DFT results

At the HSE03 level, Fe3GeAl2 (P4/mmm) (remark: doubtful: the cell isn't fully relaxed) shows a theoretical energy band gap of 0.0 eV.